Calculated properties

Mn5In3O12 (P1); HSE06 hybrid DFT; computed band gap: 0.0 eV
monoclinic Rb3CeY2Te6 (C2/m); r2SCAN+rVV10; electron mass (along a): 7.5 m_e; electron mass (along b): 7.8 m_e; electron mass (normal to the ab plane): 30 m_e
TiPdAuIn (F-43m); r2SCAN meta-GGA; volume: 17 Å³ per atom
monoclinic Zn2As2O7 (zinc pyroarsenate) (C2/c); r2SCAN meta-GGA; shear modulus: 37.5 GPa; Young's modulus: 95.8 GPa; Poisson ratio: 0.28; density: 4.79 g/cm³; hydrostatic bulk modulus: 55.3 GPa; universal anisotropy index: 1.5
monoclinic Sr2InBiAs (P21/m); r2SCAN+rVV10; unscreened plasma energy of free electrons: 4.03 eV; least unscreened plasma energy over polarisations: 0.61 eV; lowest plasmon: 11.79 eV; sunlight absorbed by an opaque piece: 49 %; daylight through a 10 nm film: 48 %; width of hyperbolic range: 1.18 eV
tetragonal BaLa2MgRu (P4/mmm); r2SCAN meta-GGA; electrons per atom (filled shells, Ru 4d): 7.5; band centre from the Fermi level (filled shells, Ru 4d): -2.14 eV
CaBi2PdO6 (R3); r2SCAN meta-GGA; mean Bader charge (Ca): 1.57 e; mean Bader charge (Bi): 1.90 e; mean Bader charge (Pd): 1.50 e; mean Bader charge (O): -1.14 e
orthorhombic Mg3CuSn (Pmma); r2SCAN meta-GGA; absorption of a small sphere in water (400 to 700 nm): 8.8 μm²/μm³; absorption of a small sphere in water (700 to 1350 nm): 2.6 μm²/μm³